Simulation summary

With r2SCAN, we obtain for ScMoAl in Imma a G-modulus of 69.6 GPa, a Young's modulus of elasticity of 178 GPa, a Poisson's ratio (μ) of 0.27, a mass per unit volume of 5.17 g/cc, an incompressibility K of 131 GPa and a universal elastic anisotropy index of 0.26.
With r2SCAN, we obtain for NaNiPu2S4 in Cmcm a nearest-neighbour Ni–S distance of 2.29 Å, a nearest-neighbour Pu–S distance of 2.71 Å and a nearest-neighbour Na–S distance of 3.08 Å.